Simulation summary

TiTaC [P3m1] by GGA-PBEsol => atomic volume 13.1 Å³/atom
chalcopyrite copper indium sulfide, (110) slab, 7.8 Å thin film by MACE-MPA-0+D3(BJ) (machine-learned potential) => E_surf 0.67 J m⁻²
Fe2CoNiB2 [Cm] by revPBE (remark: doubtful: it includes the strain energy of another functional's geometry) => mixing energy relative to Fe3NiB2 and Co3NiB2 in the Fmm2 structure 0.864 meV atom⁻¹
silica [No. 5] by HSE06+D3(BJ) => calculated largest spacing between adjacent energy levels near the Fermi level 7.451 eV, calculated ε(lowest unoccupied) − ε(highest occupied) 7.451 eV [experiment: SiO2 (amorphous, fused silica): band gap = 9.0 eV (298 K)]